Calculated properties

α-cristobalite SiO₂(101) slab bearing 4.9 single silanols (≡Si-OH) per square nanometer of surface, band of the bend of OH bonded to Hf and Zr (one mode per cell) at the reacting site after the step Zr-O-H* + Hf(NMe2)4 → Zr-O-Hf(NMe2)3* + HNMe2 (earlier: ZrCl4 binds at O-H and loses Cl as HCl, then H2O replaces the grafted group's Cl with OH, releasing HCl (three times)), 1.6 nm² cell | rev-vdW-DF2 (remark: not checked against measurements; the product may have lower forms) | absolute IR intensity A per cell (E-field perpendicular to the surface) 50 km/mol